DFT results

acetone adsorbed on amorphous SiO2 with 4.1 OH per nm², non-dissociative adsorption, θ = 0.69 nm⁻² | ωB97M-V//r2SCAN+rVV10 (remark: the same calculation in r2SCAN+rVV10 missed its lab check; one small patch, and a learned potential made the glass; the surface is metastable, as it has a lower form; at best metastable, as a reacted form is lower in r2SCAN+rVV10) | ΔE_ads (negative means binding): -1.14 eV